At the LAK on r2SCAN geometries level, an O atom (bonded to 2 Ga and 1 Zn; 3.04 Å from the defect) at an O vacancy (charge 0; the missing O was bonded to 2 In and 1 Ga; nearest metals In at 1.7 Å, In at 2.1 Å, Ga at 2.4 Å, Ga at 3.1 Å and Ga at 3.4 Å) in InGaZnO$_{4}$ quenched into the amorphous state at 270 K ps⁻¹ (remark: such values missed their lab check; a learned potential made the glass; the structure isn't a minimum in HSE06) shows a ¹⁷O QCC (C_Q) of 4.14 MHz.